Simulation summary

PBE0-D3(BJ)//ωB97X-D3(BJ) run on the gas-phase dissociative ionization e⁻ + Ge(O)H2 → Ge(O)H⁺ (rearranged) + H + 2 e⁻ (remark: not checked against measurements) finished: thermodynamic threshold energy at 0 K = 8.44 eV
r²SCAN+SOC run on Ba3Hg10In in No. 71, crystal structure from r²SCAN, cell edges a, b, c in order of increasing length finished: ballistic-limit conductance per cross-sectional area, current crossing the (001) plane = 0.220 ×10¹⁵ S/m², ballistic-limit conductance per cross-sectional area, current crossing the (100) plane = 0.258 ×10¹⁵ S/m², ballistic-limit conductance per cross-sectional area, current crossing the (010) plane = 0.170 ×10¹⁵ S/m², ballistic-limit conductance per cross-sectional area, current crossing the (110) plane = 0.245 ×10¹⁵ S/m², ballistic-limit conductance per cross-sectional area, current crossing the (101) plane = 0.258 ×10¹⁵ S/m², ballistic-limit conductance per cross-sectional area, current crossing the (011) plane = 0.191 ×10¹⁵ S/m²
r2SCAN meta-GGA run on amorphous indium-gallium oxide (1:1 In:Ga), In atom (bonded to 5 O and 1 H; to 5 O without the defect; 1.80 Å from the defect) at interstitial H (charge -1; as H on metal; nearest metals Ga at 1.6 Å, In at 1.8 Å, Ga at 3.3 Å, In at 3.3 Å and In at 3.5 Å) (remark: not checked against measurements; a learned potential made the glass; usually not the lowest form at this charge; includes a lasting rearrangement of the glass; without the cell's charged background, about 0.2 eV higher per unit of positive charge; with the core hole its sign may differ) finished: In 1s binding energy shift without final-state effects, relative to the In average in the defect-free film = -0.37 eV, In 1s binding energy shift without final-state effects, relative to the same atom in the absence of the defect = -0.32 eV
HSE06 (partly with r²SCAN force constants) + T-matrix and Boltzmann transport run on m-hafnium oxide, P_Hf, 1E20 defects/cm3 of charge -1, P relaxes away from the ideal site, no phonon scattering by carriers, direction-averaged (remark: the same calculation in r2SCAN missed its lab check on dopants that give free carriers; the defect's scattering is probably a little low; the host's anharmonic force constants fit less well than usual) finished: decrease in the lattice contribution to the thermal conductivity at 300 K = 16 %, defect-induced thermal resistivity at 300 K = 15 m K/kW
r²SCAN-D4//ωB97X-D3(BJ) run on CHClI⁻ + Br dissociation channel of electron attachment to an isolated CHClBrI molecule (remark: not checked against measurements) finished: thermodynamic threshold energy at 0 K = 0.82 eV
DFT (PBEsol) run on wurtzite AlN with Zn on 12.5% of the cation sites and Hf on 12.5% of the cation sites, stress-free, one quasi-random Al36Zn6Hf6N48 cell finished: ε_⊥(0) relative to c at fixed strain = 9.61, static dielectric tensor component ε_33 at fixed strain = 14.05
r2SCAN meta-GGA run on Cu diffusion along the Σ7 (321)[-111] symmetric tilt grain boundary in fcc Au (remark: this method missed its lab check) finished: Q = E_f + E_m along [-111] (E_f = 0 if no defect must form) = 0.77 eV, Q = E_f + E_m along [1-45] (E_f = 0 if no defect must form) = 0.83 eV
HSE06 (partly with r²SCAN force constants) + T-matrix run on zinc-blende InP in F-43m, vacancy on P's site, charge +1 (remark: not checked against measurements; the defect's scattering is probably a little low; a weak resonance can come from the cell's size; a lower structure may have been missed; this charge state may not be the stable one) finished: phonon-scattering resonance frequency f_res = 1.1 THz
PBE0-D3(BJ)//ωB97X-D3(BJ) run on dissociative ionization of gaseous GaF by electron impact to give Ga + F⁺ + 2 e⁻ (remark: not checked against measurements) finished: thermodynamic threshold energy at 0 K = 23.26 eV
r2SCAN meta-GGA run on amorphous InGaZnO_x (In/Ga/Zn molar ratio 2/1/2), Zn atom (bonded to 4 O; 2.49 Å from the defect) at interstitial H (charge +1; as a hydroxyl; nearest metals Zn at 2.5 Å, Zn at 2.5 Å, Zn at 2.5 Å, In at 2.6 Å and In at 2.7 Å) (remark: not checked against measurements; a learned potential made the glass; the structure isn't a minimum in HSE06; without the cell's charged background, about 0.2 eV higher per unit of positive charge; with the core hole its sign may differ) finished: Zn 1s binding energy shift without final-state effects, relative to the Zn average in the defect-free film = 0.51 eV, Zn 1s binding energy shift without final-state effects, relative to the same atom in the absence of the defect = 0.00 eV
r2SCAN meta-GGA run on ordered Hf0.5Zr0.5O2 in No. 7, Si_Hf–C_O, polar orthorhombic phase, Hf and Zr in alternate (001) planes, charge -2, on the O site with 2 Hf at 2.13 to 2.25 Å and 2 Zr at 2.13 to 2.26 Å, atom: C with 1 Si at 1.82 Å, 2 Zr at 2.17 to 2.25 Å and 1 Hf at 2.29 Å, part of the defect finished: net Bader charge on C in the ground state = -2.06 e
transition-state theory on r²SCAN+rVV10 run on amorphous organosilicate dielectric (SiCOH) containing one -CH3 group per silicon atom (simulated as Si22C22O33H66), reaction Si-CH3 + HF → Si-F + CH4 of one molecule with one Si-CH3 bond, one site picked for a low-lying product, d(Si–C) = 1.85 Å, attacked Si bound to 3 O + 1 C, leaving C to 3 H + 1 Si, ∠Si–C–X = 110°, 110°, 113° (remark: not checked against measurements; the glass is a bond-switching model; no tunnelling or back reaction) finished: log₁₀ A (pre-exponential factor A in s⁻¹, with zero-point correction, 25 °C) = 13.7, log10(k/s⁻¹) at 400 °C, with the molecule already next to the bond = -1.0, log10 of the reaction rate per bond in s⁻¹ at 400 °C, in equilibrium with the gas at 1 bar = -5.7, log₁₀ A (pre-exponential factor A in s⁻¹, with zero-point correction, 400 °C) = 12.8, log10(k/s⁻¹) at 900 °C, with the molecule already next to the bond = 4.6, log10 of the reaction rate per bond in s⁻¹ at 900 °C, in equilibrium with the gas at 1 bar = -0.9